DFT results

InGaZnO4 (amorphous, low density, 5.24 g/cm³), Ga atom (bonded to 4 O; 3.27 Å from the defect) at an O vacancy holding one H (charge -1; as H on metal; the missing O was bonded to 1 Ga and 2 Zn; nearest metals Zn at 1.3 Å, Zn at 1.6 Å, Ga at 1.7 Å, In at 3.1 Å and Zn at 3.5 Å) by LAK on r2SCAN geometries (remark: such values missed their lab check; a learned potential made the glass; metals trap two of the electrons, and in HSE06 such forms are almost never as stable as charge +1) => ⁷¹Ga NMR quadrupolar coupling parameter C_Q 16.9 MHz